Calculated properties

r2SCAN on r2SCAN+rVV10 geometries run on amorphous SiCN:H with a hydrogen content of 21 at.% (simulation cell Si46N32C26H28), reaction Si-C + H2 → Si-H + H-C of one molecule with one Si-C bond, at one 1.9 Å bond picked as typical, with the attacked Si bonded to 3 N and 1 C, and the leaving C to 1 H and 3 Si at angles of 87°, 123° and 136° to the bond (remark: barely checked against measurements; the glass is a bond-switching model; other bonds change too; this glass's gap and easiest reactions may be those of defects; probably about 0.2 eV too low, to judge by coupled cluster on molecules) finished: ΔE‡ (relative to the separated gas molecule and glass) = 3.06 eV, activation energy Ea from the lowest-energy pre-reaction state at the bond = 2.81 eV
ωB97M-V/C-PCM//B3LYP-D4 with no outer waters and a literature proton hydration energy run on single-electron reduction [WOF2(OH)(H2O)2] → [WF2(OH)3(H2O)]⁻ in aqueous solution (remark: the same calculation in ωB97M-V/SMD missed its lab check) finished: standard redox potential (vs. SHE) = -0.85 V
HSE06 on r2SCAN geometries run on MgZnO2 (Pmc21) with Nb on 6.25% of the Mg sites (1.3×10²¹ cm⁻³), ordered alloy, periodic array of neutral dopants, at the undoped r2SCAN lattice, no spin-orbit coupling (remark: not checked against measurements) finished: EF − E_CBM of the pure host at equal electron concentration with a homogeneous compensating background charge = 1.144 eV
r2SCAN+rVV10 on r2SCAN geometries run on AlSb (F-43m), cleavage along the (100) plane, cut between atomic planes 1.54 Å apart, with Al outermost on one side and Sb on the other (remark: not checked against measurements; may depend on the slab's thickness) finished: unrelaxed work of separation (both surfaces combined) = 3.36 J/m2
r2SCAN ΔSCF run on hexagonal La2O3, O-site vacancy neighboring a Si dopant on a La site, charge +1, on the O site with 4 La at 2.37 to 2.45 Å, atom: O with 1 Si at 1.74 Å and 3 La at 2.39 to 2.41 Å, 1.7 Å from the defect (remark: such values missed their lab check) finished: O 1s core-level shift relative to the same site in the perfect crystal = 1.02 eV, O 1s core-level shift with respect to the site-averaged pristine bulk value = 1.15 eV, initial-state component of the oxygen 1s XPS chemical shift, referenced to the same crystallographic site in the defect-free host = 0.66 eV, final-state contribution to the O 1s core-level shift relative to the same site in the perfect crystal = 0.36 eV
HSE06 run on Al_Si–H complex near the interface between SiO2 and the polar faces of 4H-SiC, 0.6 Å into the 4H-SiC from interface 1, the Si face, (0001), of 4H-SiC against SiO2 (remark: one site in one model; its depth differs with its charge; not checked against measurements) finished: passivation energy E_pass vs. H2 molecules at EF = Ev + Eg/2 of 4H-SiC (exothermic if negative) = -0.22 eV
rev-vdW-DF2 run on isolated Ni atom adsorbed on graphene at +1.5% biaxial strain (remark: the same calculation in r2SCAN+rVV10 missed its lab check on barriers) finished: lowest hopping diffusion barrier = 0.231 eV
r2SCAN+rVV10//rev-vdW-DF2 run on the reaction Mo(N(CH3)2)4* → Mo(N(CH3)2)3* + N(CH3)2* on Mo(321) precovered with 5.4 Al per nm², 1.67 nm² cell (remark: the same calculation in rev-vdW-DF2 missed its lab check on clean surfaces' barriers) finished: transition-state energy relative to the adsorbed reactant = 0.16 eV, transition-state energy relative to the gas-phase reactant = -2.87 eV
ωB97M-V//ωB97X-D3(BJ) run on the gas-phase ligand exchange Al(C2H5)2(CH3) + Al(CH3)3 → Al(C2H5)(CH3)2 + Al(C2H5)(CH3)2 (remark: not checked against measurements; no saddle was found, and the real rate may be far lower) finished: log10 of an upper limit on the reaction probability per collision at 100 °C in the high-pressure limit = -0.1, log10 of an upper limit on the reaction probability per collision at 200 °C in the high-pressure limit = -0.1, log10 of an upper limit on the reaction probability per collision at 300 °C in the high-pressure limit = -0.1, log10 of an upper limit on the reaction probability per collision at 400 °C in the high-pressure limit = -0.1
ωB97X-D3(BJ) run on gaseous MoH(CH2CHCHCH2)2Cl (remark: a species has a lower, rearranged form) finished: μ_tot = 3.91 D
DD-r2SCAN run on alpha-Al2O3 (R-3c), interstitial Fe atom, net spin 0 μB at charge +2 and 1 μB at charge +1, in a metastable form at charge +1 (remark: the spin is unsure; a lower electronic state was found; such values missed their lab check) finished: lattice relaxation energy in charge state +2, starting from the relaxed structure of charge state +1 = 1.73 eV, Huang–Rhys factor on the q = +2 potential energy surface, starting from the q = +1 structure = 20, effective phonon energy at charge +2, +2/+1 configuration coordinate = 80 meV, lattice relaxation energy in charge state +1, starting from the relaxed structure of charge state +2 = 1.77 eV, Huang–Rhys factor on the q = +1 potential energy surface, starting from the q = +2 structure = 21, effective phonon energy at charge +1, +2/+1 configuration coordinate = 79 meV
r2SCAN molecular dynamics run on BN, PKA on the B sublattice, hexagonal BN structure, bonded to 3 N, 192-atom cell at 0 K, at r2SCAN+rVV10's lattice, kicked along [0.37 -1 0.63 0.62], 58° from pointing at a bonded neighbour, on a line that passes 0.6 Å from the N atom 4.1 Å ahead (remark: not checked against measurements) finished: Ed (any lasting lattice damage) = 37.4 eV, Ed (Frenkel defect, not necessarily of the primary knock-on atom) = 37.4 eV
r2SCAN + T-matrix and Boltzmann transport run on alpha-GaN, Sb dopant on a Ga site, charge +1, 1 unpaired electron, no free-carrier scattering, averaged over directions (remark: this method missed its lab check on dopants that give free carriers; the defect's scattering is probably a little low; leaves out scattering by the defect's spin or reorientation) finished: phonon thermal conductivity at 300 K and a defect density of 1 × 10¹⁷ cm⁻³ = 235 W/m·K, lattice thermal conductivity κL (300 K, 1e18 defects/cm³) = 215 W/m·K, 300 K lattice thermal conductivity at a defect density of 1E19 cm-3 = 159 W/m·K, lattice thermal conductivity at 300 K for a defect concentration of 1 × 10²⁰ cm⁻³ = 66.9 W/m·K
HSE06 ΔSCF run on nitrogen-containing SiO2 on the (001) surface of silicon, Si atom (bonded to 1 O at 1.64 Å, 1 N at 1.74 Å and 2 Si at 2.34 to 2.36 Å; bonded to the added O; 1.2 Å into the Si from the interface) at a regular Si-Si bond with added O (charge 0; 1.1 Å into the Si from the interface) in a stack (remark: atoms' shifts narrowly missed their lab check; one small model of the interface; the frozen core made Si's shifts 12% too large in test molecules) finished: defect-induced shift in the Si 2p binding energy of the same atom = 0.61 eV
PW6B95-D3(BJ)//ωB97X-D3(BJ) run on gaseous Co(SiCl3)Cl (remark: a ground state's spin is unsure) finished: doublet–quartet gap, E_doublet − E_quartet = 19.3 kJ/mol
PBEsol run on Ir self-diffusion along the coincidence interface of Ir(111) with Ti-terminated TiN(111), matched at 16:13 surface cells, rotated by 13.9°, TiN strained by 0.8% and 0.8% (remark: the same calculation in r2SCAN missed its lab check; an idealized interface; metastable, as the host can rebuild around the defect) finished: iridium vacancy migration barrier in the [-101] direction = 2.36 eV, iridium vacancy migration barrier in the [1-21] direction = 2.36 eV
harmonic transition-state theory on RPBE//rev-vdW-DF2 run on reaction Ru(C6H6)(chd)* → Ru(C6H6)* + chd* on Ru(10-15) precovered with 5.9 CO per nm², 1.69 nm² cell, chd: 1,3-cyclohexadiene (remark: an adsorbate's ring lies on the surface, and has nearly left its metal; the barrier may be too high, as the path starts above the reactants' lowest state; DFT didn't follow the whole path; may be too fast, as any rise to the separated fragments isn't counted) finished: log10(k1/s⁻¹), forward step, T = 200 °C = -11.4, log10(k1/s⁻¹), forward step, T = 300 °C = -7.1, log10(k1/s⁻¹), forward step, T = 400 °C = -4.1
RPBE-D3//r2SCAN+rVV10 run on B2H6 adsorbed on hydroxylated β-Ga2O3(010), with 5.8 terminal OH and 5.8 bridging OH per nm², coverage 0.73 per nm², intact (remark: not checked against measurements) finished: energy of adsorption, negative when adsorption is favorable = -0.42 eV
r2SCAN run on amorphous oxide with a metal composition of In:Ga:Zn = 1:4:1, O atom (of a hydroxyl; neighbours Ga at 1.97 Å (which has 4 O), Ga at 1.97 Å (5 O); H at 0.983 Å; 0.98 Å from the defect) at interstitial H (charge +1; as a hydroxyl; nearest metals Ga at 2.4 Å, Ga at 2.4 Å, Ga at 2.7 Å, In at 3.1 Å and Ga at 3.1 Å) (remark: not checked against measurements; a learned potential made the glass; without the cell's charged background, about 0.2 eV higher per unit of positive charge; with the core hole its sign may differ) finished: initial-state ΔBE(O 1s) vs. the O mean in the defect-free film = 0.93 eV, initial-state chemical shift of the O 1s XPS binding energy from the same atom's defect-free value = 1.47 eV
B3LYP-D4/C-PCM run on first transition state in the aqueous cleavage of the Si-C bond of Si(OH)2F-CH2SiH3 (a cluster model of SiC or SiCO) by two HF, 3 further explicit waters, etchant at 1 mol/L, its parts already together, associative path; at this point: Si-F forms finished: distance between the central Si and the leaving C = 1.847 Å, absolute value of the imaginary frequency = 154 cm^-1, r(Si–F, forming) = 2.294 Å, entering group–reaction centre–leaving group angle = 84 °
RPBE run on a 5-atom Nb cluster on Pt(111), lowest form found, unreacted with the surface (remark: the same calculation in r2SCAN+rVV10 missed its lab check) finished: binding energy per atom relative to isolated adatoms (positive = bound) = -0.47 eV, E_(N−1) + E1 − EN (adsorbed clusters and isolated adatom) = -0.50 eV, formation energy per metal atom (reference: bulk metal) = 0.33 eV, cohesive energy per atom of the adsorbed cluster, including its bonding to the surface, vs. free atoms (positive = bound) = 6.06 eV, energy required to break up into separate 3- and 2-atom clusters on the surface = 0.02 eV
ωB97X-D3(BJ) run on gas-phase protonolysis TS for AlH2(C2H5) + H2 → AlH3 + C2H6, singlet path finished: d(Al–C) of the breaking bond = 2.13 Å, Mayer bond index of the breaking Al···C bond = 0.65, length of the H-H bond being cleaved = 1.05 Å, MBO of the breaking H–H bond = 0.40, length of the developing aluminum–hydrogen bond = 1.75 Å, Mayer bond order of the incipient Al···H bond = 0.47
a mean-field microkinetic model on rev-vdW-DF2 (worse than guessing on published processes) run on thermal Mo(C6H6)2–N2H4 ALD cycle for Mo2N on the Mo/N-terminated (001) face of β-Mo2N, doses: 10 Pa for 2 s then 100 Pa for 10 s, with 5 s purges (remark: this model missed its lab check; the model lacks some of a nitride's states, so a lack of growth may be false; the model has no sink for the precursor's carbon, so any that stays limits growth; saturation is unsure, as dense layers rebuild the surface; no growth of Mo2N, with solid C favoured; that may be false, as this functional puts deposition too far uphill; not yet steady) finished: net areal density of Mo atoms added per cycle at 300 °C = 0.00 atoms/nm², net areal density of N atoms added per cycle at 300 °C = 0.00 atoms/nm²
r2SCAN+rVV10 run on GaAs(110) with OH and H coadsorbed one per site on all first-layer Ga and As atoms respectively, band of the O-H stretch of OH bonded to Ga (the lower in wavenumber of 2 such; one mode per cell) at the reacting site after the step O-H* + SiMe3(NMe2) → O-SiMe3* + HNMe2, 1.4 nm² cell (remark: not checked against measurements; the product may have lower forms) finished: surface-normal component of the infrared intensity per cell = 5.1 km/mol
r2SCAN-D4/SMD//B3LYP-D4 run on the aqueous cleavage of the Sn-O bond of Sn(OH)3-OGa(OH)2(H2O) (a cluster model of an oxide of In, Ga, Zn or Sn, such as IGZO or ITO) by H3PO4, 3 further explicit waters, etchant at 1 mol/L, a path on which the metal first binds the new group (remark: this method missed its lab check; includes the metal's uptake of water; the metal may hold too few waters; forms with a further bridge, which can be much lower, were left out) finished: reactant-complex free energy at 25 °C, referenced to the free reactants = -89.9 kJ/mol, Gibbs free energy of the first transition state (Sn-O bond formation) relative to the separated reactants at 25 °C = -69.2 kJ/mol, Gibbs free energy of the intermediate (bond intact, new non-water ligand on the metal) relative to the separated reactants at 25 °C = -123.9 kJ/mol, Gibbs free energy of TS2 (Sn–O bond cleavage with 2 H transfers) relative to the separated reactants at 25 °C = -65.9 kJ/mol, Gibbs free energy of the product complex relative to the separated reactants at 25 °C = -94.4 kJ/mol
HSE06 on r2SCAN geometries run on amorphous oxide with a metal composition of In:Ga:Zn = 3:2:1, O atom (bonded to 2 In and 2 Ga; to 1 In and 2 Ga without the defect; 2.63 Å from the defect) at interstitial H (charge -1; as H on metal; nearest metals Ga at 1.6 Å, In at 2.3 Å, Zn at 2.7 Å, In at 2.8 Å and In at 3.3 Å) (remark: such values missed their lab check; a learned potential made the glass; usually not the lowest form at this charge) finished: ¹⁷O NMR quadrupolar coupling parameter C_Q = -3.50 MHz
one-shot HSE06 on r2SCAN+rVV10 orbitals and geometries run on free-standing (001) slab of polar orthorhombic (Pca21) ZrO2 with 6 cation layers, polar axis c, 1×2 cell, with 2 × (OH⁻ added on the positive face and H⁺ added on the negative face), doped with 2 Dy for Zr and 1 O vacancy per 53 Å² cell, dopants in the middle layers (remark: not checked against measurements; the doped film is only metastable; sensitive to the arrangement of H; the k-mesh can miss a band edge; 4f levels left out) finished: ionization energy at the positive polar face = 7.32 eV, ionization energy (IE) at the face with negative polarization charge = 7.82 eV, depth of the conduction band minimum below the vacuum level of the positive polar face = 2.13 eV, electron affinity E_vac − EC on the side with negative bound polarization charge = 2.62 eV, computed Eg (counting any surface states) = 5.19 eV
r2SCAN run on amorphous oxide with a metal composition of In:Ga:Zn = 2:3:1, O atom (bonded to 1 In and 2 Ga; 2.52 Å from the defect) at interstitial H (charge +1; as a hydroxyl; nearest metals Ga at 2.6 Å, Ga at 2.6 Å, In at 2.7 Å, Zn at 2.8 Å and Ga at 2.8 Å) (remark: such values missed their lab check; a learned potential made the glass; includes a lasting rearrangement of the glass) finished: ¹⁷O NMR quadrupolar coupling parameter C_Q = 3.64 MHz, quadrupole asymmetry parameter η = 0.70
harmonic transition-state theory on RPBE//rev-vdW-DF2 run on reaction Rh(Cp)* + O* → Rh(cyclo[CCHCHCHCH])* + OH* on Rh(100) finished: log10(kf/s⁻¹) at 200 °C, per site at unit coverages = -4.3, log10(kf/s⁻¹) at 300 °C, per site at unit coverages = -1.4, log10(kf/s⁻¹) at 400 °C, per site at unit coverages = 0.6
harmonic transition-state theory on rev-vdW-DF2 run on breakdown of Ti(C6H6)2 already adsorbed on N/Ti-terminated TiN(100) into Ti(C6H6)* and C6H6* (remark: this method missed its lab check on barriers; the path may rise further; only an estimate, as no saddle converged) finished: log10(k1/s⁻¹), forward step, T = 200 °C = -7.4, log10(k1/s⁻¹), forward step, T = 300 °C = -3.7, log10(k1/s⁻¹), forward step, T = 400 °C = -1.1, log10 kb (s⁻¹ per site, unit coverages) at 300 °C = -2.6, log10 of the fraction of gas-phase collisions with the surface that lead to reaction at 300 °C = -12.8
r2SCAN molecular dynamics run on β-Si3N4(0001) with 6.0 OH and 6.0 NH per nm², one impact of a neutral 25 eV Ar atom, incident along the normal, aimed at a point 0.1 Å from the highest Si atom, on a line that passes 0.96 Å from O 1.2 Å above the top and 1.84 Å from H 1.1 Å above the top, slab at 0 K, depths below the host's highest atom, negative above it (remark: one trajectory, not a mean) finished: instantaneous separation r between the projectile and its nearest neighbour at 1.2 fs = 3.31 Å, instantaneous separation r between the projectile and its nearest neighbour at 7.1 fs = 2.70 Å, instantaneous separation r between the projectile and its nearest neighbour at 13 fs = 2.13 Å, instantaneous separation r between the projectile and its nearest neighbour at 19.1 fs = 1.76 Å, instantaneous separation r between the projectile and its nearest neighbour at 20.3 fs = 1.75 Å, instantaneous separation r between the projectile and its nearest neighbour at 27.1 fs = 2.03 Å
PBEsol run on Si(100)-(2×1) surface made up of H–Si–Si–NH2 dimers with all NH2 groups on one side of the row, band of the antisymmetric N-H stretch of NH2 bonded to Hf and Si (one mode per cell) at the reacting site after the step N-H* + Hf(NEtMe)4 → N-Hf(NEtMe)3* + HNEtMe, 1.2 nm² cell (remark: not checked against measurements; the product may have lower forms; rough, from few k-points) finished: IIR per cell (in-plane, x + y) = 120 km/mol